Calculated properties

| Crystal | System | Method | Remark | In 1s binding energy shift without final-state effects, relative to the In average in the defect-free film [eV] | Initial-state chemical shift of the In 1s XPS binding energy from the same atom's defect-free value [eV] |
|---|---|---|---|---|---|
| a-InGaZnO (In:Ga:Zn = 5:1:6) | In atom (bonded to 4 O; 3.27 Å from the defect) at interstitial H (charge +1; as a hydroxyl; nearest metals Zn at 2.4 Å, Zn at 2.6 Å, In at 2.7 Å, In at 2.9 Å and Zn at 3.0 Å) | r²SCAN | not checked against measurements; a learned potential made the glass; without the cell's charged background, about 0.2 eV higher per unit of positive charge; with the core hole its sign may differ | 0.17 | 0.08 |
| indium zinc oxide (amorphous, 5 In per 1 Zn) | In atom (bonded to 5 O; to 6 O without the defect; 3.72 Å from the defect) at an O vacancy (charge +2; the missing O was bonded to 4 In; nearest metals In at 2.3 Å, In at 2.5 Å, In at 2.6 Å, In at 2.7 Å and Zn at 3.2 Å) | r²SCAN | not checked against measurements; a learned potential made the glass; without the cell's charged background, about 0.2 eV higher per unit of positive charge; with the core hole its sign may differ | 0.03 | 0.10 |
| In2O3 (amorphous) | In atom (bonded to 5 O; 3.51 Å from the defect) at an O vacancy holding one H (charge +1; as H on metal; the missing O was bonded to 4 In; nearest metals In at 2.0 Å, In at 2.1 Å, In at 2.4 Å, In at 2.4 Å and In at 3.7 Å) | r²SCAN | not checked against measurements; a learned potential made the glass; without the cell's charged background, about 0.2 eV higher per unit of positive charge; with the core hole its sign may differ | 0.40 | -0.01 |
| amorphous In-Ga-Zn oxide (In:Ga:Zn = 2:1:2) | In atom (bonded to 5 O; 3.86 Å from the defect) at an O vacancy (charge +2; the missing O was bonded to 2 In, 1 Ga and 1 Zn; nearest metals Zn at 1.9 Å, Ga at 2.0 Å, In at 2.4 Å, In at 2.6 Å and Ga at 3.3 Å) | r²SCAN | not checked against measurements; a learned potential made the glass; without the cell's charged background, about 0.2 eV higher per unit of positive charge; with the core hole its sign may differ | 0.28 | 0.12 |
| a-InGaZnO (In:Ga:Zn = 5:1:3) | In atom (neighbours O at 2.15, 2.25, 2.31, 2.38 and 2.43 Å; H at 1.85 Å; nearest metal Zn at 2.90 Å; 1.74 Å from the defect) at an O vacancy holding one H (charge -1; as H on metal; the missing O was bonded to 3 In and 1 Zn; nearest metals In at 1.7 Å, Zn at 2.1 Å, In at 2.5 Å, In at 2.6 Å and In at 3.4 Å) | r²SCAN | not checked against measurements; a learned potential made the glass; it may ionize in a larger cell; metals trap two of the electrons, and in HSE06 such forms are almost never as stable as charge +1; without the cell's charged background, about 0.2 eV higher per unit of positive charge; with the core hole its sign may differ | 0.39 | 0.05 |
| amorphous InGaZnO4 | In atom (bonded to 6 O; to 5 O without the defect; 3.15 Å from the defect) at interstitial H (charge +1; as a hydroxyl; nearest metals Zn at 2.3 Å, Zn at 2.3 Å, Zn at 2.6 Å, Zn at 2.6 Å and In at 2.8 Å) | r²SCAN | not checked against measurements; a learned potential made the glass; without the cell's charged background, about 0.2 eV higher per unit of positive charge; with the core hole its sign may differ | 0.51 | 0.13 |
| amorphous In-Ga-Zn oxide (In:Ga:Zn = 10:1:1) | In atom (with a share of the trapped electrons; neighbours O at 2.12, 2.16, 2.16 and 2.16 Å; nearest metal Ga at 2.81 Å; 5.45 Å from the defect) at interstitial H (charge -1; as a hydroxyl; nearest metals In at 2.6 Å, Ga at 2.7 Å, In at 2.7 Å, In at 2.7 Å and In at 2.8 Å) | r²SCAN | not checked against measurements; a learned potential made the glass; it may ionize in a larger cell; metals trap two of the electrons, and in HSE06 such forms are almost never as stable as charge +1; without the cell's charged background, about 0.2 eV higher per unit of positive charge; with the core hole its sign may differ | 0.42 | 0.21 |
| indium gallium oxide (amorphous, 2 In per 1 Ga) | In atom (neighbours O at 2.10, 2.12, 2.13 and 2.23 Å; H at 1.79 Å; nearest metal In at 3.27 Å; 1.79 Å from the defect) at an O vacancy holding one H (charge -1; as H on metal; the missing O was bonded to 2 In and 1 Ga; nearest metals In at 1.8 Å, In at 2.2 Å, Ga at 2.9 Å, Ga at 3.2 Å and Ga at 3.2 Å) | r²SCAN | not checked against measurements; a learned potential made the glass; it may ionize in a larger cell; metals trap two of the electrons, and in HSE06 such forms are almost never as stable as charge +1; without the cell's charged background, about 0.2 eV higher per unit of positive charge; with the core hole its sign may differ | 0.33 | 0.46 |